Computed values

BaIn4Ge2 in #136, (001)-oriented surface, 11.2 Å film
functional: PBEsol
mean density of states in a window of roughly ±0.2 eV centred on EF: 0.482 states/eV per atom

IrRh2, thin (001)-oriented layer, about 11 Å thick
functional: PBEsol
mean density of states in a window of roughly ±0.2 eV centred on EF: 1.277 states/eV per atom

Ag2SbF8 in #12
functional: PBEsol
average volume per atom: 15.5 Å^3/atom

B11 TiAu in P4/nmm, Ge substituting for Ti, 1 in 16
functional: r2SCAN+rVV10+SOC
mean density of states in a window of roughly ±0.4 eV centred on EF: 0.537 states/eV per atom

In2BSb3 in #119
functional: HSE06
mean density of states in a window of roughly ±0.2 eV centred on EF: 0.027 states/eV per atom

delta-Al3Ni2, bismuth at the aluminum position (6-fold site), site fraction 1/18
functional: r2SCAN+SOC
energy of substitution: 2.96 eV

AgAl3As2Se2 in #115, S incorporated on the As sublattice (SAs), 1 in 8
functional: PBEsol
calculated largest energy gap near the Fermi level: 0.814 eV
calculated energy separation between the highest filled and lowest empty states: 0.000 eV

RaAg2SiS4 in #23
functional: HSE06
calculated band gap: 2.05 eV